Calculated properties

Task: estimate the r2SCAN+rVV10 result for PtHg2Rb2Br8 (C2/m, No. 12).
Answer: Br 4p orbital occupancy per atom 5.5 and normalized first moment of the occupied Br 4p projected density of states about the VBM -2.36 eV

Q: What does r²SCAN give for CdNa2Si2S6 (Cc, No. 9)?
A: The E_above_hull is 2 meV atom⁻¹, the cohesive energy of the solid is 3.77 eV per atom and the density ρ is 2.62 g/cm^3.

Task: estimate the r²SCAN result for ZrScB4 (P6/mmm, No. 191).
Answer: Sc 3d orbital occupancy per atom 1.8, Sc 3d-band center vs. EF (occupied states) -2.48 eV, Zr 4d orbital occupancy per atom 2.9, Zr 4d-band center vs. EF (occupied states) -3.09 eV, B 2p orbital occupancy per atom 2.5 and B 2p-band center vs. EF (occupied states) -3.86 eV

Q: What does r2SCAN+rVV10 give for TlCs2SbCl6 (Fm-3m, No. 225)?
A: The shortest Sb–Cl bond length is 2.63 Å, the shortest Tl–Cl bond length is 2.96 Å and the shortest Cs–Cl bond length is 3.96 Å.

Task: estimate the r²SCAN result for PtZn7 (Fm-3m).
Answer: compression modulus 122 GPa

Q: What does HSE06 give for C15H12ClN3O4 (Cc, No. 9)?
A: The calculated minimum direct energy gap is 2.89 eV and the calculated band-gap energy (incl. SOC) is 2.87 eV.

Q: What does r²SCAN give for AlZn2Ir2NiZr3 (Amm2, No. 38)?
A: The V/N is 16.6 Å3/atom.

Q: What does r²SCAN give for BiPd9Ti2 (P4/mmm, No. 123)?
A: The shortest Ti–Pd bond length is 2.71 Å, the distance between nearest palladium atoms is 2.72 Å and the shortest Pd–Bi bond length is 2.80 Å.

Task: estimate the r2SCAN+rVV10 result for C12H14CdN4O7S (Cc).
Answer: ΔEf -0.23 eV per atom

Q: What does r²SCAN give for Zn3Mn4Nb2C3 (C2/c, No. 15)?
A: The mean Bader atomic volume of niobium is 14.3 Å³, the mean Bader atomic volume of manganese is 10.2 Å³, the mean Bader atomic volume of zinc is 15.1 Å³ and the mean Bader atomic volume of carbon is 10.0 Å³.

Q: What does r²SCAN give for Ir2CoV (P4/mmm, No. 123)?
A: The second-order elastic constant C11 is 440 GPa, the second-order elastic constant C12 is 190 GPa, the second-order elastic constant C13 is 201 GPa, the second-order elastic constant C33 is 438 GPa, the second-order elastic constant C44 is 210 GPa and the second-order elastic constant C66 is 252 GPa.

Task: estimate the r2SCAN+rVV10 result for Ba5As2OS (Cmc21, No. 36).
Answer: hole effective mass along the a axis 0.18 m_0, hole effective mass along [001] 0.88 m_0 and hole mass along the b-axis 1.4 m_0

Task: estimate the r²SCAN result for ThTl3F7 (Cmcm, No. 63).
Answer: CBM effective mass 0.56 m_0

Task: estimate the r²SCAN result for Cu2PtMg (I-4m2, No. 119).
Answer: CIE 1976 lightness 83, color coordinate a* 0.00, CIELAB b* (+ yellow, − blue) 6 and chroma C* 6

Task: estimate the HSE06 result for AlBiK2Te4 (I-42m, No. 121).
Answer: calculated minimum direct energy gap 1.86 eV, calculated band-gap energy (incl. SOC) 0.71 eV and calculated minimum direct band gap with spin-orbit coupling 1.45 eV

Task: estimate the r²SCAN result for Hf5Sc3N8 (R-3m, No. 166).
Answer: compression modulus 254 GPa

Q: What does r²SCAN give for RhYBa3O6 (R-3c, No. 167)?
A: The Vzz at the Rh nucleus is 2.70 ×10²¹ V/m², the EFG asymmetry parameter η at the Rh site is 0.00, the Vzz at the O nucleus is 8.20 ×10²¹ V/m², the EFG asymmetry parameter η at the O site is 0.08, the absolute value of the nuclear quadrupole coupling constant of oxygen is 5.08 MHz and the highest NQR transition frequency for O is 1.52 MHz.

Task: estimate the r2SCAN+rVV10 result for PH5I2 (Cm, No. 8).
Answer: me* (19° from [101]) 0.34 m_0, electron effective mass me* at 26° from c 1.4 m_0 and me* along b 1.8 m_0

Q: What does r²SCAN give for YWGe3 (P63/mmc)?
A: The 450 nm reflectance is 54 %, the 550 nm reflectance is 50 %, the 633 nm reflectance is 46 % and the 650 nm reflectance is 46 %.

Task: estimate the r²SCAN result for MoIrSi (Pnma).
Answer: electronic density of states at the Fermi level N(EF) 0.27 per eV per atom

Q: What does r2SCAN+rVV10 give for La4SiAs2S (P2/m, No. 10)?
A: The average imaginary part of the interband relative permittivity (800–2500 nm) is 14.

Task: estimate the r²SCAN result for V4TaHf (F-43m, No. 216).
Answer: electronic density of states N(EF) with SO coupling 1.59 per eV per atom and SOC-corrected cohesive energy 5.37 eV per atom

Task: estimate the r²SCAN result for In3Zr5Sc (P63/mcm, No. 193).
Answer: absolute value of the nuclear quadrupole coupling constant of indium 38.2 MHz and highest NQR transition frequency for In 6.32 MHz

Task: estimate the r2SCAN+rVV10 result for Rb4N2Cl3 (C2/c, No. 15).
Answer: E_above_hull 55 meV atom⁻¹, cohesive energy of the solid 3.42 eV per atom and density ρ 2.82 g/cm^3

Task: estimate the r2SCAN+rVV10 result for Sm2PmTl3S6 (C2/m, No. 12).
Answer: V/N 27.0 Å3/atom

Task: estimate the r2SCAN+U+rVV10 result for V2Cs3Cl9 (P63/mmc, No. 194).
Answer: compression modulus 17 GPa

Q: What does r2SCAN+rVV10 give for Ca4SiI4 (C2/m, No. 12)?
A: The V/N is 34.7 Å3/atom.

Task: estimate the r²SCAN result for Ru2NpGd (P4/mmm, No. 123).
Answer: net spin moment 2.46 Bohr magnetons per atom

Q: What does r²SCAN give for Sn3InMg2 (P4/mmm, No. 123)?
A: The PDOS(EF) of indium 5s orbitals per eV per atom of In is 0.13, the PDOS(EF) of indium 5p orbitals per eV per atom of In is 0.24, the PDOS(EF) of tin 5s orbitals per eV per atom of Sn is 0.072 and the PDOS(EF) of tin 5p orbitals per eV per atom of Sn is 0.50.

Task: estimate the r2SCAN+rVV10 result for CuBiSrTe3 (P21/m, No. 11).
Answer: rigidity modulus 19.6 GPa, tensile modulus 50.1 GPa, Poisson coefficient 0.28, density ρ 6.53 g/cm^3, bulk modulus 37.1 GPa and universal elastic anisotropy index 0.91

Q: What does r²SCAN give for Ca2Mg5Zn2Al (P4/mbm)?
A: The mean Bader atomic volume of calcium is 15.8 Å³, the mean Bader atomic volume of magnesium is 14.8 Å³, the mean Bader atomic volume of zinc is 39.8 Å³ and the mean Bader atomic volume of aluminum is 45.2 Å³.

Task: estimate the r²SCAN result for La2YRu (Pnma).
Answer: density ρ 6.58 g/cm^3